An atomically thin sheet of 1T-TiSe2 (3 monolayers) was studied in optB88-vdW, where its workfunction equals 5.62 eV. a (100)-oriented TiSi surface [Cmmm, #65] (10.9 Å thin film) was studied in GGA-PBE, where its workfunction equals 3.89 eV. Within DFT-LDA, a (11-20)-oriented InAg surface [P3m1, #156] (7.8 Å thin film) is found to have a workfunction of 4.23 eV. a (110)-oriented B2 AlRu surface (4.2 Å thin film) was studied in r²SCAN+D3(BJ)+SOC, where its workfunction equals 4.73 eV.